Simulation summary

rhombohedral Sc₂Ti₂Ir₃ [R-3m], uniaxial [1-100] strain of +1.5% by DFT (PBEsol) → c-axis length 21.83 Å, crystal density 10.52 g/cm^3, mean distance to the closest neighbouring atom 2.656 Å, minimum first-shell distance around Ir 2.595 Å, longest center-to-vertex distance in the Ir coordination polyhedron 3.030 Å, mean lateral strain ε_lat -0.507 %
rhombohedral KInSe₂ [R-3m] by DFT (PBEsol) → Debye temperature derived from elastic moduli 230.5 K
monoclinic In₄CuO₇ [C2/m], at 8 gigapascals by HSE06 hybrid DFT → cell volume per atom 11.4 Å^3/atom
C14H8S6 [P21/c] by r2SCAN+D3(BJ) → hole effective mass (harmonic mean over directions) 2.150 mₑ
trigonal CuInNiSn₂ [P3m1] by MACE-MPA-0 (machine-learned potential) → cell volume per atom 19.9 Å^3/atom
Ta3NbW2C3 [P3m1] by PBEsol+DMFT → long-time d-shell moment in the paramagnet (maximum over sites) 0.037 Bohr magnetons, maximum equal-time d-shell moment 1.684 Bohr magnetons, quasiparticle mass enhancement 1/Z 1.014
trigonal Co₂Pt₇ [P-31m] by PET-OMat-S (machine-learned potential) → polycrystalline shear modulus in the Voigt-Reuss-Hill approximation 75.89 GPa, E_VRH 204.1 GPa, stiffness matrix element C11 340.8 GPa, stiffness matrix element C12 172.6 GPa, stiffness matrix element C13 148.9 GPa, stiffness matrix element C33 345.6 GPa
hexagonal TmZnSn [P6₃/mmc] by HSE06 hybrid DFT → net spin moment 0.34 μB per atom